DFT results

| Compound | Case | Method | Remark | Total intrinsic atomic orbital charge on the outer waters [e] |
|---|---|---|---|---|
| dication [BiBr(H2O)7]²⁺ in water | dodecahedral, singlet | ωB97M-V/SMD//B3LYP-D4 with 12 explicit outer waters | - | 0.51 |
| aqueous species Sn(C3H2O4)(OH)⁻ | trigonal pyramidal, singlet, ligand bound by 2 carboxyl O; ligand, in any protonation state: malonate | ωB97M-V/SMD//B3LYP-D4 with 12 explicit outer waters | - | -0.38 |
| dication [Sn(NH2OH)2(H2O)2]²⁺ in water | seesaw, singlet, ligand bound by 2 O on N, protonated at amine N ×2; ligand, in any protonation state: hydroxylamine | ωB97M-V/SMD//B3LYP-D4 with 12 explicit outer waters | - | 0.40 |
| [Pt(NO3)2(H2O)2] in water | square planar, singlet, ligand bound by 2 O; ligand, in any protonation state: nitrate | ωB97M-V/SMD//B3LYP-D4 with 12 explicit outer waters | - | 0.20 |
| dication [CuF(H2O)5]²⁺ in water | octahedral, triplet | ωB97M-V/SMD//B3LYP-D4 with 12 explicit outer waters | a species often fell apart among outer waters | 0.81 |
| [Ba(NO3)(H2O)8]+ (solvent: water) | capped square antiprismatic, singlet, ligand bound by 1 O; ligand, in any protonation state: nitrate | ωB97M-V/SMD//B3LYP-D4 with 12 explicit outer waters | - | 0.21 |
| [Cr(C2H8NO)(OH)(H2O)4]³⁺ complex in water | octahedral, quartet, ligand bound by 1 alcohol OH, protonated at amine N and coordinated alcohol O; ligand, in any protonation state: ethanolamine | ωB97M-V/SMD//B3LYP-D4 with 12 explicit outer waters | - | 0.77 |
| aqueous [Co(C6H5N3)(OH)(H2O)4]²⁺ | octahedral, singlet, ligand bound by 1 ring N, protonated at ring N; ligand, in any protonation state: benzotriazole | ωB97M-V/SMD//B3LYP-D4 with 12 explicit outer waters | - | 0.58 |
| aqueous [TeO(C3H2O4)(OH)4]²⁻ | octahedral, singlet, ligand bound by 1 carboxyl O; ligand, in any protonation state: malonate | ωB97M-V/SMD//B3LYP-D4 with 12 explicit outer waters | - | -0.55 |